Simulation summary

r²SCAN molecular dynamics predicts that the recoil ejection of HfF5 from the surface of amorphous HfO2 with 2 F substituted for each O at 5.0 per nm², from the bare surface (HfF5 kicked as a unit along the outward surface normal, shared ligands included, bound by 1 Hf-F and 4 F-Hf bonds, Hf 1.87 Å below the topmost atom, 1.19 nm² supercell, T = 0 K) (remark: not checked against measurements; a learned potential made the glass) has an outward kinetic energy left to the HfF5 once it has escaped (estimated after a recoil of 13.77 eV) of 0.97 eV and an outward kinetic energy left to the HfF5 once it has escaped (estimated after a recoil of 18.52 eV) of 5.35 eV.